Calculated properties

[r2SCAN+U] orthorhombic Bi2CoO8Ru [No. 65]: average on-site IFC (Bi) = 343 N/m, average on-site IFC (Co) = 167 N/m, average on-site IFC (Ru) = 437 N/m, average on-site IFC (O) = 170 N/m